At the B2GP-PLYP-D3(BJ)//ωB97X-D3(BJ) level, the gas-phase ion-pair process e⁻ + Sc(OH)3 → Sc(OH)2⁺ + OH⁻ + e⁻ (remark: not checked against measurements) shows a thermochemical onset at 0 K of 9.75 eV.

According to HSE06 hybrid DFT, an iron-for-hafnium substitution in monoclinic HfO2 [P21/c, #14] (lowest-energy configuration for each charge state) (remark: the supercell may bias an open shell's anisotropy; not checked against measurements) has a P_min (q = -1, E_F at VBM), lowest principal value of the elastic dipole tensor P_ij (P > 0 for expansion) of -6.5 eV, an intermediate principal value of the elastic dipole tensor (positive = expansive) for charge state -1, Fermi level at the VBM of -2.9 eV and an elastic dipole tensor, max. principal value (q = -1, E_F at VBM, > 0 for expansion) of 0.2 eV.

According to optB88-vdW//rev-vdW-DF2, the Rh(111) surface reaction *Rh(acac)3 → *Rh(acac)2 + *acac (acac: acetylacetonate) (remark: this method puts whole depositions too far uphill) has a reaction energy relative to isolated adsorbed species, without coadsorbate interactions of -1.12 eV.

At the r2SCAN meta-GGA level, AlN (wurtzite), Be content 25% and Sn content 25% of cation sites (zero stress, single Al24Be12Sn12N48 SQS, monodomain state) (remark: the same calculation in r2SCAN+rVV10 missed its lab check) shows a d33 piezoelectric coefficient of 6.7 pm/V, a d31 piezoelectric coefficient of -2.8 pm/V, a d15 piezoelectric coefficient of -1.9 pm/V and a thin-film piezoelectric coefficient d33,f along c, substrate-clamped of 4.90 pm/V.

At the unimolecular rate theory on PBE0-D3(BJ) level, gaseous AlF (partial pressure 10 Pa in 100 Pa of N2) (remark: the same calculation in ωB97M-V missed its lab check on main-group rates) shows a log10 of the upper-bound overall first-order rate of one-step unimolecular decomposition in s⁻¹ at 100 °C of -83.4, a log10 of the upper-bound overall first-order rate of one-step unimolecular decomposition in s⁻¹ at 200 °C of -64.4, a log10 of the upper-bound overall first-order rate of one-step unimolecular decomposition in s⁻¹ at 300 °C of -52.0 and a log10 of the upper-bound overall first-order rate of one-step unimolecular decomposition in s⁻¹ at 400 °C of -43.2.

According to PBE0-D3(BJ), the gas-phase reaction SiF3(OiPr) → SiF3(OH) + propene (remark: not checked against measurements) has a ΔH_298K for the reaction of 71.3 kJ mol⁻¹ and a ΔS(298 K, 1 bar) for the reaction of 173 J/(mol K).

According to r²SCAN+rVV10//rev-vdW-DF2, the decomposition of chemisorbed or physisorbed CH3CHCH to surface-bound CH2CHCH and H on Co/Si-terminated CoSi2(110) (remark: not checked against measurements) has a reaction energy relative to isolated adsorbed species, without coadsorbate interactions of -0.14 eV.

At the GGA-PBEsol level, the band of the antisymmetric deformation of CH3 bonded to N (the lower in wavenumber of 2 such; 2 modes per cell) at the reacting site after the step O-H* + O-Hf(NEtMe)3* → (O)2Hf(NEtMe)2* + HNEtMe (earlier: Hf(NEtMe)4 binds at O-H and loses NEtMe as HNEtMe) on amorphous SiO2 with 4.1 OH per nm² (1.5 nm² cell) (remark: not checked against measurements; one small patch, and a learned potential made the glass; the product may have lower forms) shows an out-of-plane IR intensity per cell of 7.3 km/mol.

According to DFT-LDA, polar orthorhombic (Pca21) ZrO2 with Sc on 6.25% of the cation sites, compensating vacancies on 1.56% of the O sites and uncompensated vacancies on 1.56% of the O sites (stress-free, one quasi-random Zr30Sc2O62 cell) (remark: not checked against measurements) has an orientationally averaged static dielectric constant, clamped cell of 25.1, an average high-frequency dielectric constant ε_∞ of 5.70, a long-axis (a) static dielectric constant, strain-clamped of 21.2, a clamped static relative permittivity along b of 26.4 and a static dielectric constant along the polar c axis at fixed strain of 27.8.

At the harmonic transition-state theory on r²SCAN+rVV10//rev-vdW-DF2 level, the decomposition of chemisorbed or physisorbed CH3CHCH2 to surface-bound CH3CHCH and H on Al/Co-terminated CoAl(110) (remark: the same calculation in rev-vdW-DF2 missed its lab check on barriers; the slab's lower magnetic state isn't used) shows a 200 °C forward rate constant, log10(k/s⁻¹) of 11.5, a 300 °C forward rate constant, log10(k/s⁻¹) of 11.9, a 400 °C forward rate constant, log10(k/s⁻¹) of 12.1, a log10(k_rev/s⁻¹) at 300 °C, per site at unit coverages of 8.3 and a log10 of the reactive sticking probability at 300 °C of 0.0.

According to HSE06 hybrid DFT, a near-interface Si dangling bond with two O and one Si back-bonds at SiO2 on Si(001) (model 2) (0.9 Å into the amorphous SiO2 from interface 1, total charge 0, reaction: Si-H + HF → Si-F + H2) (remark: one path at one site in one model; not checked against measurements) has an E(TS) w.r.t. isolated passivated site (q = 0) + gas-phase HF of 1.42 eV, a final-state energy minus the summed energies of the separate neutral passivated site and gas-phase HF molecule of -1.24 eV and a ΔE_rxn (separated reactants → separated products) of -1.26 eV.

At the transition-state theory on rev-vdW-DF2//r²SCAN+rVV10 level, the reaction Si-H* + HfCp(NMe2)3 → Si-Hf(C5H5)(NMe2)2* + HNMe2 (ligand exchange on a hydrogen-ended surface) on H-passivated Si(100)-(2×1), each dimer atom bonded to one H (periodic surface cell, 1.18 nm²) (remark: not checked against measurements) shows a lg(k/s⁻¹), adsorbed state → TS, at 100 °C of 5.0, a lg(k/s⁻¹), adsorbed state → TS, at 200 °C of 6.6, a lg(k/s⁻¹), adsorbed state → TS, at 300 °C of 7.6 and a lg(k/s⁻¹), adsorbed state → TS, at 400 °C of 8.3.

According to r²SCAN ΔSCF, a Zn atom (neighbours O at 1.84, 1.91 and 1.99 Å; nearest metal Ga at 2.73 Å; 2.75 Å from the defect) at an O vacancy (charge +2; the missing O was bonded to 2 Ga and 1 Zn; nearest metals Zn at 2.8 Å, Ga at 3.0 Å, Ga at 3.1 Å, Ga at 3.1 Å and Zn at 3.1 Å) in amorphous InGaZnO4 of low density (5.24 g/cm³) (remark: not checked against measurements; a learned potential made the glass; includes a lasting rearrangement of the glass; without the cell's charged background, about 0.2 eV higher per unit of positive charge) has a Zn 2p core-level shift (CLS) from the mean Zn binding energy in the pristine film of 1.17 eV.

According to HSE06 hybrid DFT, substitutional F on the O site in amorphous In-Ga-O (In:Ga = 1:1) (at the oxygen site whose three bonds to indium measured 2.05, 2.06 and 2.09 Å before defect formation) (remark: a learned potential made the glass; not checked against measurements; one site in one model) has an energy change on filling the oxygen vacancy from ½F2 (charge 0 before and +1 after, Fermi level at the conduction band edge, negative if favourable) of -3.81 eV and an energy change on filling the oxygen vacancy from ½F2 (charge +2 before and +1 after, Fermi level at the conduction band edge, negative if favourable) of -5.03 eV.

According to scalar-relativistic MP2, the calcium–lead neutral-atom pair in isolation (lowest-energy state found, classical scattering from the repulsive branch, as a function of c.m. collision energy) (remark: not checked against measurements) has a diffusion cross section at 100 eV of 5.05 Å², a diffusion cross section at 300 eV of 3.04 Å², a diffusion cross section at 1000 eV of 1.62 Å² and a diffusion cross section at 3000 eV of 0.841 Å².

At the GGA-PBEsol level, symmetric [1-100] tilt GB on the (11-26) plane in hcp Os (remark: not checked against measurements) shows a work of separation of 5.98 J/m^2.